Simulation summary

1. FePtAu4 in C2/m: EAM (force field) (remark: doubtful: the cell and its end members may not have kept one structure) mixing enthalpy with respect to C2/m FePt5 and C2/m FeAu5 94.28 meV atom⁻¹